{"formula": "Ag2SrGe2", "sg": "I4/mmm", "case": "(101) facet, outermost layer Ag, subsurface Ge", "xc": "DFT (r2SCAN)", "work function [eV]": 4.7}
{"formula": "Cr3Si", "sg": "Pm-3n", "case": "(111) surface, ending in half a plane of Cr over Si", "xc": "DFT (r2SCAN)", "work function [eV]": 4.2, "measured": "Cr3Si (phase not stated): work function 3.23 eV (1400 K, thermionic emission)"}
{"formula": "fcc PdH", "case": "(331) facet, outermost layer H, subsurface Pd", "xc": "DFT (r2SCAN)", "work function [eV]": 4.8}
{"formula": "NbAs", "sg": "P-6m2", "case": "(0001) facet, outermost layer half a plane of As, subsurface Nb", "xc": "DFT (r2SCAN)", "work function [eV]": 5.3}